Ca3Mg2Al4Si4P2 [C2/m]; DFT (r2SCAN); volume 21 Å³/atom
Y3GeS2 [P3112], (11-22) surface; DFT (r2SCAN); work function 3.0 eV
(131)-oriented ScWB4 surface [Cmmm]; DFT (r2SCAN); work function 4.4 eV
NaAl4W3Re4O27 [Pc]; r2SCAN, for the best-conducting or the mean polarisation; energy of the lowest plasmon for the best-conducting or the mean polarisation 1.93 eV
NaBa4Be2Zr2B6O18Cl3 [P42nm]; DFT (r2SCAN); formation energy -2.9 eV/atom
Ag2Ru3Te6S [Pm]; DFT (r2SCAN); density 8.20 g/cm³; energy above competing phases 101 meV/atom; cohesive energy 3.70 eV/atom; states at Fermi level 0.09 per eV per atom
(100)-oriented ScCo4Cd surface [F-43m]; DFT (r2SCAN); surface energy 2.0 J/m2
InSb3S6 [C2/m]; r2SCAN+rVV10; volume 24 Å³/atom
ScNbN2 [R-3m]; DFT-PBEsol; volume 11 Å³/atom
YInS2 [R-3m]; DFT (r2SCAN); formation energy -1.6 eV/atom
CuNi8F24 [P1]; DFT (r2SCAN); shear modulus 39 GPa; Young's modulus 96 GPa
K2CdGeSe4 [I-42m]; r2SCANh; volume 28 Å³/atom